6-cation-layer brookite TiO2(001) slab in vacuum, hkl in the 9.2 × 5.4 × 5.1 Å cell setting, 7 H2O/50 Å² adsorbed on each face
functional: one-shot HSE06 on r2SCAN+rVV10 orbitals and geometries
remark: not checked against measurements; these methods wrongly put other TiO2 phases below rutile
energy relative to the bulk rutile (P42/mnm) phase and free H2O at 0 K: -207.5 meV per cation
energy of the crystal that it was cut from relative to the bulk rutile (P42/mnm) phase: -42.7 meV per cation